## Sc5ZrPd6 (Immm)
r2SCAN results
unscreened plasma energy of the conduction electrons: 5.44 eV
lowest bare plasma energy over all polarisations: 5.09 eV
position of the lowest plasmon resonance: 10.90 eV
−ε′/ε″ (633 nm): 0.85
solar absorptance αs (opaque): 39 %
luminous transmittance of a 10 nm thick film: 59 %

## Ba2MgSnTe5 (Cmc21)
r2SCAN+rVV10 results
formation energy per atom: -1.22 eV atom⁻¹

## Cu8Zn2Si (C2/m)
r2SCAN results
unscreened plasma frequency: 7.26 eV
root-mean-square Fermi velocity: 9.48 ×10⁵ m/s
interconnect figure of merit ρλ: 9.19 ×10⁻¹⁶ Ω m²
smallest principal plasma frequency: 6.83 eV
Drude plasma energy (maximum over directions): 7.47 eV
ρ × λ (best axis): 8.65 ×10⁻¹⁶ Ω m²

## BiLiP2Se6 (R-3, no. 148)
r2SCAN+rVV10 results
formation energy per atom: -0.46 eV atom⁻¹

## K4CdCl6 (R-3c)
r2SCAN+rVV10 results
calculated min. direct gap: 4.86 eV

## MgCaS2 (Cmcm, no. 63)
r2SCAN results
remark: elastically unstable
stiffness coefficient c11: 91.4 GPa
stiffness coefficient c12: 43.6 GPa
stiffness coefficient c13: 24.2 GPa
stiffness coefficient c22: 120 GPa
stiffness coefficient c23: 31.3 GPa
stiffness coefficient c33: 123 GPa

## BiSnBa2Sb (Pmmn, no. 59)
r2SCAN+rVV10 results
mean imaginary dielectric constant ε₂ due to interband transitions at wavelengths of 800 to 2500 nm: 18

## Fe5Cr2SiB2 (P4/mbm, no. 127)
r2SCAN with spin–orbit coupling results
spin magnetisation: 0.23 T

## Rh3MnLa2Ge4 (P-4m2, no. 115)
r2SCAN results
magnitude of e²qQ/h at the Mn site: 7.68 MHz
highest ν_NQR(Mn): 2.09 MHz

## Zr2YN3 (P-3m1, no. 164)
r2SCAN results
nearest-neighbour bond length d(Zr–N): 2.30 Å
nearest-neighbour bond length d(Y–N): 2.41 Å

## AuKS3 (C2/c, no. 15)
HSE06 results
calculated min. direct gap: 2.88 eV
calculated band gap in the presence of spin-orbit coupling: 2.70 eV
calculated min. direct gap (incl. SOC): 2.84 eV

## C8H12FeKN8 (C2/c, no. 15)
r2SCAN+rVV10 results
K 3p electron count per atom (filled states): 6.0
occupied K 3p band centre relative to the VBM: -11.49 eV
Fe 3d electron count per atom (filled states): 6.6
occupied Fe 3d band centre relative to the VBM: -2.21 eV
C 2p electron count per atom (filled states): 2.7
occupied C 2p band centre relative to the VBM: -3.92 eV

## K2TeO2F4 (I4/m, no. 87)
r2SCAN results
EFG Vzz (K): 0.31 ×10²¹ V/m²
(Vxx − Vyy)/Vzz at the K site: 0.00
magnitude of e²qQ/h at the K site: 0.455 MHz
highest ν_NQR(K): 0.228 MHz
EFG Vzz (Te): -49.2 ×10²¹ V/m²
(Vxx − Vyy)/Vzz at the Te site: 0.00

## BaB2F8 (R-3m, no. 166)
r2SCAN results
m*_DOS (electrons): 0.60 m_0
conduction-band effective DOS at 300 K: 1.2e+19 per cm³
energy of the next conduction band above the lowest one: 0.58 eV
hole effective mass: 7.5 m_0
mdh*: 20 m_0
Nv at 300 K: 2.3e+21 per cm³

## La4NSe2S (P2/m, no. 10)
r2SCAN+rVV10 results
formation energy per atom: -2.12 eV atom⁻¹

## Zr3Co2Zn3 (P-62m)
r2SCAN results
Im ε_inter at ħω = 0.5 eV: 88
Im ε_inter at ħω = 0.75 eV: 60
Im ε_inter at ħω = 1 eV: 39
Im ε_inter at ħω = 1.25 eV: 26
Im ε_inter at ħω = 1.5 eV: 26
Im ε_inter at ħω = 2 eV: 24

## Bi2Ge3S6 (C2/m)
r2SCAN shifted to the HSE06 gap results
n (λ = 589 nm, E at 12° to c): 3.93
refractive index at 589 nm for light polarized at 14° to a: 4.79
nb(589 nm): 4.98

## CuBiBaSe3 (P21/m, no. 11)
r2SCAN+rVV10 results
stiffness coefficient c11: 63.4 GPa
stiffness coefficient c12: 37.1 GPa
stiffness coefficient c13: 29.7 GPa
stiffness coefficient c22: 95.5 GPa
stiffness coefficient c23: 21.5 GPa
stiffness coefficient c33: 79.9 GPa

## FeSi64 (P-43m)
r2SCAN results
magnetic moment per atom: 0.00 μB/atom

## Ag3Sb4F24 (I-43d, no. 220)
r2SCAN results
size of the spin moment per silver atom with spin-orbit interaction included: 0.25 μB
total spin magnetic moment with spin-orbit coupling: 0.96 μB per formula unit

## SnScAgTe3 (Cmcm, no. 63)
r2SCAN+rVV10 results
energy separation ΔE to the next valence band: 0.14 eV

## CrEuF6 (Fm-3m, no. 225)
r2SCAN+U results
magnetic moment per atom: 1.12 μB/atom

## Ti2HfN (Cmmm, no. 65)
r2SCAN results
modulus of rigidity: 102 GPa
E-modulus: 251 GPa
Poisson coefficient: 0.23
ρ_calc: 8.07 g/cm3
bulk modulus: 157 GPa
universal anisotropy index A^U: 0.46

## NiCo2Nb2 (Immm, no. 71)
r2SCAN results
average spin moment ms per Co site including the moments it induces: 0.71 μB

## Rh4Hf3Si4 (Immm, no. 71)
r2SCAN results
maximum ρλ over the transport axes: 29.7 ×10⁻¹⁶ Ω m²

## C6H8CuIN2 (P21/c)
r2SCAN+rVV10 results
nearest-neighbour bond length d(N–H): 1.02 Å
nearest-neighbour bond length d(H–C): 1.08 Å
nearest-neighbour bond length d(N–C): 1.34 Å
minimum C–C interatomic distance: 1.38 Å
nearest-neighbour bond length d(N–Cu): 2.01 Å
nearest-neighbour bond length d(Cu–I): 2.59 Å

## PtSO4 (Cc, no. 9)
r2SCAN with spin–orbit coupling results
Eg (r2SCAN+SOC): 1.92 eV

## Cs2CrBr2Cl4 (Fmmm)
r2SCAN+U+rVV10 results
Cs 5p electron count per atom (filled states): 6.0
barycentre of the filled part of the Cs 5p band referenced to the Fermi energy: -6.03 eV
Cr 3d electron count per atom (filled states): 4.5
barycentre of the filled part of the Cr 3d band referenced to the Fermi energy: -2.11 eV
Br 4p electron count per atom (filled states): 5.3
barycentre of the filled part of the Br 4p band referenced to the Fermi energy: -1.30 eV

## CsAsTeO6 (P312, no. 149)
r2SCAN results
formation energy per atom: -1.40 eV atom⁻¹

## Tl2Cu2MnBr6 (C2/m)
r2SCAN+U+rVV10 results
m*_DOS (electrons): 0.56 m_0
conduction-band effective DOS at 300 K: 1.1e+19 per cm³
gap to the next-higher conduction band in the same spin channel: 0.33 eV
hole effective mass: 2.2 m_0
mdh*: 3.0 m_0
Nv at 300 K: 1.3e+20 per cm³

## alpha-Hg2Te2O7
r2SCAN results
stiffness coefficient c44: 24.4 GPa
stiffness coefficient c55: 45.0 GPa
stiffness coefficient c66: 30.0 GPa
stiffness coefficient c15: 21.1 GPa
stiffness coefficient c25: -18.1 GPa
stiffness coefficient c35: 38.6 GPa

## Sn6Ni6Mg (P6/mmm, no. 191)
r2SCAN results
EFG Vzz (Mg): -0.61 ×10²¹ V/m²
(Vxx − Vyy)/Vzz at the Mg site: 0.00
magnitude of e²qQ/h at the Mg site: 2.95 MHz
highest ν_NQR(Mg): 0.884 MHz
EFG Vzz (Ni): -2.84 ×10²¹ V/m²
(Vxx − Vyy)/Vzz at the Ni site: 0.53